Simulation summary

Crystal & Case & Method & Remark & Result \\
\hline
amorphous In-Zn oxide (In:Zn = 5:1) & In atom (bonded to 5 O; 3.39 Å from the defect) at an O vacancy holding one H (charge +1; as H on metal; the missing O was bonded to 3 In and 1 Zn; nearest metals In at 2.1 Å, In at 2.2 Å, In at 2.6 Å, Zn at 3.3 Å and In at 3.4 Å) & r2SCAN & such values missed their lab check, which had only other elements; a learned potential made the glass & indium-115 quadrupolar coupling C_Q 266 MHz; quadrupolar asymmetry parameter η$_{Q}$ 0.72 \\
La-substituted Pbca HfO$_{2}$ (antipolar orthorhombic), La/(all cations) = 6.25%, compensating O vacancy site fraction = 1.56% & clamped to the polar phase's (001) plane at -2% biaxial strain, in its own lowest orientation, one quasi-random Hf30La2O63 cell & LDA & not checked against measurements & relative energy with respect to the ferroelectric Pca2_1 film -39.9 meV per formula unit \\